Simulation summary

Sc4RhIr2 (R-3m, no. 166) by r2SCAN meta-GGA → bulk resistivity times mean free path along the axis where the product is largest 16.9 ×10⁻¹⁶ Ω m²
BaCdBi2 (I4/mmm, no. 139) by r2SCAN+rVV10 → formation enthalpy -0.67 eV atom⁻¹
KCu2UBr8 (P-1) by r2SCAN+U → calculated E_gap 0.00 eV
BaRuSnP (P4/nmm, no. 129) by r2SCAN+rVV10 → DOS(EF) (with SOC) 0.34 per eV per atom
Y2Cu2Ga3 (C2/m) by r2SCAN meta-GGA → closest Cu–Ga contact distance 2.54 angstrom, nearest-neighbour spacing d(Ga–Ga) 2.57 angstrom, closest Y–Cu contact distance 2.95 angstrom
EuCoN3 (C2/m, no. 12) by HSE06 hybrid DFT → calculated minimum direct band gap 1.44 eV
Co2Ir (P6/mmm) by r2SCAN meta-GGA → net spin moment 1.56 μ_B/atom
YbMn2O5 (Pbam) by r2SCAN+U → net spin moment 0.00 μ_B/atom
K2NpSnO6 (Fm-3m, no. 225) by r2SCAN+U → n(K 3p) per atom summed over filled states 6.0, centre of gravity of the occupied K 3p states with respect to the top of the valence band -11.22 eV, n(Np 6d) per atom summed over filled states 1.8, centre of gravity of the occupied Np 6d states with respect to the top of the valence band -2.86 eV, n(Np 5f) per atom summed over filled states 3.5, centre of gravity of the occupied Np 5f states with respect to the top of the valence band -1.41 eV
La2WO6 (P2_12_12_1, no. 19) by r2SCAN shifted to the HSE06 gap → refractive index n (λ → ∞) 2.08, electronic part of the relative permittivity (εel) 4.32, n at 589 nm 2.13, zero-frequency electronic birefringence Δn(0) 0.036, refractive-index anisotropy at 589 nm 0.039, reciprocal dispersive power 29
Ba2AgAu (Pmc2_1, no. 26) by r2SCAN meta-GGA → barium 5d density of states at the Fermi energy per eV per barium atom 0.83, silver 4d density of states at the Fermi energy per eV per silver atom 0.023, gold 5d density of states at the Fermi energy per eV per gold atom 0.035
V4Sn2CN (P-3m1) by r2SCAN meta-GGA → density of states at the Fermi level 0.53 per eV per atom
NaTl5Cl6 (C2/m) by r2SCAN+rVV10 → energy above the ground-state hull 39 meV atom⁻¹, cohesion energy 3.06 eV atom⁻¹, density ρ 5.80 g/cm^3, formation energy with SOC -1.257 eV atom⁻¹
La2CoIr (Amm2, no. 38) by r2SCAN + spin-orbit coupling → orbital magnetic moment of cobalt with spins along c 0.080 Bohr magnetons, orbital magnetic moment of cobalt with spins along the a axis 0.079 Bohr magnetons
K2CdBe2S4 (C2/m, no. 12) by r2SCAN meta-GGA → formation enthalpy -1.17 eV atom⁻¹
Ti3PS3 (I4_132, no. 214) by r2SCAN meta-GGA → Im ε_inter at ħω = 3 eV 6.7, Im ε_inter at ħω = 5 eV 9.0